First-principles data

crystal; space group; functional; total energy with respect to the Pmn21-ordered phase [meV atom⁻¹]
Sn₂SSe; P2₁/m; DFT-PBEsol; -0.021